| compound | case | functional | remark | result |
|---|---|---|---|---|
| bare Ru(0001) surface | reaction Ru(EtCp)2 → C14H17Ru* + H* (by C-H scission; Ru(EtCp)2 = bis(ethylcyclopentadienyl)ruthenium) at a full inhibitor layer of hexafluoroacetylacetone (enol) (bound by Hhfac → C5HO2F6* + ½ H2; 2.5 per nm²), less one molecule per cell,, 1.57 nm² supercell | rev-vdW-DF2//r²SCAN+rVV10 | not checked against measurements | E_TS − E(separated reactants) -0.93 eV; ΔE‡ (from the adsorbed state) 0.04 eV; ΔE‡ shift of the TS level by the inhibitor (inhibited − uninhibited, best site on each) 0.91 eV; energy change of reaction from isolated reactants to adsorbed products -1.30 eV |
| amorphous HfO2 surface with an OH density of 6.7 nm⁻² | reaction O-H* + HfCp2Cl2 → O-Hf(C5H5)Cl2* + CpH (HfCp2Cl2 = dichlorobis(cyclopentadienyl)hafnium) at a full inhibitor layer of (dimethylamino)trimethylsilane (bound by SiMe3(NMe2) + H* → SiC3H9* + C2H7N; 2.5 per nm²), less one molecule per cell,, 1.19 nm² supercell | HSE06-D3(BJ)//r²SCAN+rVV10 | not checked against measurements; from a constrained structure, not a true saddle; one patch of a glass that a learned potential made | E_TS − E(separated reactants) 1.24 eV; ΔE‡ (from the adsorbed state) 2.57 eV; ΔE‡ shift of the TS level by the inhibitor (inhibited − uninhibited, best site on each) 2.07 eV |
| bare Cu(111) | reaction Hf(NMe2)4 → C8H23HfN4* + H* (by C-H scission; Hf(NMe2)4 = tetrakis(dimethylamido)hafnium) at a full inhibitor layer of methanesulfonic acid (bound by MeSO3H → CH3SO3* + ½ H2; 5.4 per nm²), less one molecule per cell,, 1.48 nm² cell | r²SCAN+rVV10 | not checked against measurements; an unconfirmed saddle; the inhibitors move aside, over an unknown barrier; the reference layer relaxed to a lower form | E_TS − E(separated reactants) -0.90 eV; ΔE‡ (from the adsorbed state) 0.38 eV |
| amorphous SiO2 surface with an OH density of 4.1 nm⁻² | reaction O-[C4H12NSi]* + MoOCl4 → O-MoCl4(O[C4H12NSi])* at a full inhibitor layer of bis(dimethylamino)dimethylsilane (bound by SiMe2(NMe2)2 + H* → SiC4H12N* + C2H7N; 2.1 per nm²), 1.45 nm² supercell | HSE06-D3(BJ)//r²SCAN+rVV10 | not checked against measurements; its electronic state is in doubt; one patch of a glass that a learned potential made; the slab has a lower form | E_TS − E(separated reactants) 1.33 eV |
| amorphous Al2O3 surface with an OH density of 7.2 nm⁻² | reaction [C2H5O]* + Mo(CO)6 → [C2H5O]Mo(CO)5* + CO at a full inhibitor layer of ethanol (bound by EtOH + OH* → C2H5O* + H2O; 5.4 per nm²), 1.11 nm² supercell | rev-vdW-DF2//r²SCAN+rVV10 | not checked against measurements; one patch of a glass that a learned potential made; the slab has a lower form | E_TS − E(separated reactants) 1.38 eV; ΔE‡ (from the adsorbed state) 1.86 eV; energy change of reaction from isolated reactants to adsorbed products 1.35 eV; reaction energy including product desorption, relative to the separated reactants 1.36 eV |
| native copper oxide modeled as Cu2O(100) with 5.6 bridging OH nm⁻² | reaction O-H* + MoCl5 → O-MoCl4* + HCl at a full inhibitor layer of bis(dimethylamino)dimethylsilane (bound by SiMe2(NMe2)2 + H* → SiC4H12N* + C2H7N; 1.4 per nm²), 1.43 nm² supercell | rev-vdW-DF2//r²SCAN+rVV10 | not checked against measurements; an unconfirmed saddle | E_TS − E(separated reactants) -0.81 eV; ΔE‡ (from the adsorbed state) 0.70 eV; ΔE‡ shift of the TS level by the inhibitor (inhibited − uninhibited, best site on each) 0.68 eV |
| NH2/NH-terminated amorphous Si3N4 (4.3 NH2/nm², 4.3 NH/nm²) | reaction Mo(CO)6 → Mo(CO)5* + CO at a full inhibitor layer of butyltrihydroxysilane (bound by Si(nBu)(OH)3 + NH2* → SiC4H11O3* + NH3; 3.4 per nm²), 1.16 nm² supercell | r²SCAN+rVV10 | not checked against measurements; from a constrained structure, not a true saddle; its edge-sharing tetrahedra may be unusually reactive; one patch of a glass that a learned potential made; the slab has a lower form | E_TS − E(separated reactants) 3.62 eV; ΔE‡ (from the adsorbed state) 4.11 eV; ΔE‡ shift of the TS level by the inhibitor (inhibited − uninhibited, best site on each) 3.08 eV |
| Si30B8O72 model of borosilicate glass with four B for every 15 Si | reaction Si-O + HF → Si-F + H-O of one molecule with one Si-O bond, average of 3 typical bonds | rev-vdW-DF2 on r²SCAN+rVV10 geometries | barely checked against measurements; the glass is a bond-switching model; probably about 0.2 eV too low, to judge by coupled cluster on molecules | E(TS) − E(free molecule) − E(empty glass) 0.97 eV; E_TS − E(lowest state of the molecule beside the bond) 1.32 eV |
| bare W(110) surface | reaction Mo(CO)6 → Mo(CO)5* + CO* at a full inhibitor layer of butyl(dimethylamino)dimethylsilane (bound by SiMe2(nBu)(NMe2) → SiC8H20N* + ½ H2; 2.0 per nm²), less one molecule per cell,, 1.48 nm² supercell | rev-vdW-DF2//r²SCAN+rVV10 | not checked against measurements; from a constrained structure, not a true saddle | E_TS − E(separated reactants) -4.81 eV; ΔE‡ shift of the TS level by the inhibitor (inhibited − uninhibited, best site on each) 0.04 eV |
| clean (100)-oriented TiN surface | reaction MoCp2H2 → MoH2(C5H5)* + C5H5* (MoCp2H2 = bis(cyclopentadienyl)dihydridomolybdenum) at a full inhibitor layer of bis(dimethylamino)dimethylsilane (bound by SiMe2(NMe2)2 → SiC4H12N* + C2H6N*; 1.1 per nm²), 1.78 nm² supercell | optB88-vdW//r²SCAN+rVV10 | not checked against measurements | E_TS − E(separated reactants) 1.52 eV; ΔE‡ shift of the TS level by the inhibitor (inhibited − uninhibited, best site on each) 3.47 eV; energy change of reaction from isolated reactants to adsorbed products -0.11 eV |
| bare Mo(110) surface | reaction SiH2(NEt2)2 → SiH(NEt2)2* + H* (SiH2(NEt2)2 = bis(diethylamino)silane) at a full inhibitor layer of butanethiol (bound by BuSH → C4H9S* + ½ H2; 5.9 per nm²), 1.54 nm² supercell | optB88-vdW//r²SCAN+rVV10 | not checked against measurements; a surface atom is drawn up, over an unknown barrier; from a constrained structure, not a true saddle | E_TS − E(separated reactants) 5.64 eV; ΔE‡ (from the adsorbed state) 6.36 eV |
| organosilicate glass (SiCOH) with two methyl groups to three Si (modelled as Si27C18O45H54) | reaction Si-CH3 + NH3 → Si-NH2 + CH4 of one molecule with one Si-CH3 bond, at one 1.84 Å bond picked as typical, with the attacked Si bonded to 3 O and 1 C, and the leaving C to 3 H and 1 Si at angles of 109°, 111° and 113° to the bond | PBE0-D3(BJ) on r²SCAN+rVV10 geometries | barely checked against measurements; the glass is a bond-switching model; probably about 0.2 eV too low, to judge by coupled cluster on molecules | E(TS) − E(free molecule) − E(empty glass) 2.30 eV; E_TS − E(lowest state of the molecule beside the bond) 2.57 eV |